Within PBEsol+SOC, TiAg3 (P6_3/mmc, no. 194) (ε_biax = -2% in the (0001) plane) is found to have a magnetic moment of 0.2 μ_B/atom.

VWS3Se (P3m1, no. 156) (lattice fixed to that of TaWS3Se) was studied in r²SCAN+D3(BJ), where its magnetic moment equals 0.2 μ_B/atom.

Sc2TiZn6 (P6/mmm, no. 191) was studied in HSE, where its magnetic moment equals 0.2 μ_B/atom.

Within HSE, Pd4Ni (I4/mmm, no. 139) ([110] axis strained by +2%, remaining dimensions unchanged) is found to have a magnetic moment of 0.5 μ_B/atom.